At the HSE06 level, Ga-site Ca (CaGa) in β-gallium(III) oxide (at the 4i position with 6 O nearest neighbours at 2.00 Å on average) (remark: the host's gap may be too narrow; not checked against measurements) shows a transition level above valence band (+1/-1) of 0.89 eV and a transition level below conduction band (+1/-1) of 3.31 eV.

At the PBEsol on r2SCAN geometries level, vacancy-mediated Zr diffusion in Ta$_{2}$C (tantalum hemicarbide) (space group P-3m1, no. 164) (replacing tantalum, with a tantalum-site vacancy as its partner) (remark: the same calculation in r2SCAN missed its lab check) shows an activation energy of diffusion at a fixed vacancy concentration of 3.14 eV.

According to PBEsol on r2SCAN geometries, interstitial Sn ($\mathrm{Sn_{i}}$) diffusion in Ni$_{2}$Si (dinickel silicide) (space group Pnma, no. 62) (short axis b, intermediate axis a, long axis c) (remark: not checked against measurements; the whole cell distorts, so it may depend on the cell's size) has a migration barrier (along [010]) of 2.09 eV, a migration barrier (within the (001) plane) of 2.16 eV, a migration barrier (in all three dimensions) of 2.40 eV and a solution energy at the highest saddle (against bulk Sn) of 7.16 eV.

According to r2SCAN+rVV10//rev-vdW-DF2, the NO-covered Al/Cu-terminated θ-CuAl$_{2}$(101) surface (A = 1.41 nm²) (remark: not checked against measurements; the surface itself rearranges; at best metastable in rev-vdW-DF2) has a mean adsorption energy per adsorbate (negative if bound) (2.8 per nm²) of -3.06 eV, a mean adsorption energy per adsorbate (negative if bound) (7.1 per nm²) of -2.77 eV and a mean adsorption energy per adsorbate (negative if bound) (8.5 per nm²) of -2.38 eV.

According to r2SCAN+rVV10 on rescaled rev-vdW-DF2 geometries, Nb-doped Mo(100) (one substitutional dopant, site 4.6 Å below the surface) (remark: the same calculation in rev-vdW-DF2 missed its lab check on pure metals) has a substitution energy (Nb taken from solid Nb, Mo returned to solid Mo) of -0.22 eV.

At the r2SCAN+rVV10 level, the reaction W(CO)6 → W(CO)5* + CO (neutral ligand's displacement) on hydroxylated monoclinic HfO2(-111), with 2.3 terminal OH and 2.3 bridging OH per nm² (1.31 nm² cell) (remark: not checked against measurements) shows a reaction energy (from the separated reactants to the separated products) of -0.04 eV, a reaction energy (from the separated reactants to the adsorbed products, before desorption) of -0.50 eV and a desorption energy of the gaseous product of 0.46 eV.

According to r2SCAN+rVV10, a single Co adatom on a single pseudomorphic layer of Rh on Ir(111) (remark: the added element's arrangement is assumed) has a distance to the nearest Rh atom (at the easiest hop's saddle) of 2.36 Å, a height above the clean surface's outermost atom (at the easiest hop's saddle) of 1.88 Å, a Bader charge (at the easiest hop's saddle) of 0.37 e and a magnitude of its Hirshfeld spin moment (at the easiest hop's saddle) of 2.36 μB.

According to r2SCAN+rVV10 with HSE06 band edges, Mg-site Mn (MnMg) in MgSe$_{2}$Zn (space group P-4m2, no. 115) (ordered alloy) (remark: this method missed its lab check on levels) has a zero phonon line (electron capture at charge +1) of 2.61 eV, a relaxation energy (electron capture at charge +1) of 0.27 eV, a mean phonon energy (electron capture at charge +1) of 25 meV, a lower bound on the Huang Rhys factor (electron capture at charge +1) of 10.9, a classical barrier to nonradiative capture (electron capture at charge +1) of 4.99 eV and an emission width at 300 K (electron capture at charge +1) of 0.29 eV.